{"compound": "In3Al3Sb2As4", "space_group": "P3m1", "method": "revM11", "theoretical smallest direct gap [eV]": 4.878}
{"compound": "Nb1 Pt4 V3", "space_group": "I4/mmm", "method": "PBEsol", "remark": "without LO-TO splitting", "top optical phonon [cm-1]": 271}